Calculated properties

HfTiN2 (P4/mmm), (110) surface, 8.7 Å film by r²SCAN -> N(E) within ~0.2 eV of E_F 0.432 states/eV per atom
barium indium tantalate (No. 123) by GGA-PBE -> volume 14.9 Å3/atom
hafnium tantalum carbide (HfTa2C3) (No. 164), (10-10) face, 11.0 Å thick layer by GGA-PBEsol -> surface energy γ 4.09 J/m²
Ge5Si9 (No. 160), antimony incorporated on the germanium sublattice (site 4 of 5), on 1 of 15 sublattice sites by r²SCAN -> substitutional energy 1.28 eV
3R-niobium disulfide, 2D form, number of layers: 1 by PBE+D3(BJ) -> WF 6.07 eV
Ti2N2O (No. 36) by r²SCAN -> E_form -2.04 eV atom⁻¹
Bi2PV3C6, 2D form by DFT-LDA (remark: doubtful) -> electron affinity (EA) 5.66 eV
fcc platinum, neutral interstitial hydrogen, 27-atom cell, chemical potentials of the pure elements by AM05 (remark: doubtful: it includes the strain energy of another functional's geometry) -> E_f 0.38 eV